Simulation summary

Calculations on Cu$_2$GaSi (P4/mmm) (on the lattice of Ni2GaSi) with DFT (PBEsol) yield a calculated band-gap energy of 0.00 eV. With r2SCAN+SOC, we obtain for BaY (P6$_3$/mmc) a density of states within about 0.2 eV of the Fermi energy of 1.634 states/eV per atom. With BEEF-vdW, we obtain for Na$_2$GeClBr$_3$ (Immm) (remark: without LO-TO splitting) a highest-frequency Γ mode without LO–TO splitting of 184 1/cm. With PET-MAD-S 1.6 (machine-learned potential), we obtain for Rh$_7$Ga (Fm$\bar{3}$m) (remark: without LO-TO splitting) a highest-frequency Γ mode without LO–TO splitting of 271 1/cm. Calculations on Ta$_2$NbSiC$_4$ (P3m1) with SCAN yield a density of states within about 0.2 eV of the Fermi energy of 0.453 states/eV per atom. Calculations on Cs$_2$CaS$_2$ (Ibam) with DFT (PBEsol) yield a formation energy from the elements of -1.48 eV per atom. With MS0, we obtain for FrRuF6 (R-3m) a magnetic moment of 0.38 Bohr magnetons per atom. Calculations on LiTiNO (P-6m2) with DFT (PBEsol) (remark: doubtful: two programs disagree under PBEsol) yield a C$_{33}$ of 499.1 GPa. With DD-PBE0, we obtain for Ca$_2$SiF$_8$ (C2/m) a calculated band-gap energy of 13.15 eV. With vdW-DF3-opt1, we obtain for YIr$_2$Al$_3$ (P6/mmm) a volume per atom of 17.0 Å3/atom. Calculations on Ti3NbAl4 (Pm) with DFT (PBEsol) yield a volume per atom of 16.0 Å3/atom. Calculations on GaAl5PAs5 (P3m1) (+2.4% biaxial strain in the (0001) plane, other dimensions held) with DFT (r2SCAN) yield a lowest q = 0 optical phonon frequency ν$_{opt}$ (minus sign if imaginary) of 45.72 1/cm, a one-third of the trace of the high-frequency dielectric tensor of 8.717 and a long-wavelength index of refraction (isotropic average) of 2.953. Calculations on Zn$_6$TiO$_8$ (Fm$\bar{3}$m) with DFT (PBEsol) yield a static ε$_r$ of 30.2. With HISS+SOC, we obtain for B$_3$PSb$_2$ (P3m1) a calculated band-gap energy of 0.75 eV. With optB88-vdW, we obtain for niobium subcarbide (P$\bar{3}$m1) (-3.6% uniaxial strain along [0001]) a volume per atom of 13.9 Å3/atom. Calculations on GdCo$_2$Ge$_2$ (I4/mmm) with PBEsol+DMFT (remark: not the ground state) yield a largest paramagnetic-state d-shell local moment at long times of 0.196 Bohr magnetons, a largest instantaneous d-electron local moment of 1.413 Bohr magnetons and a m*/m$_{band}$ of 1.326.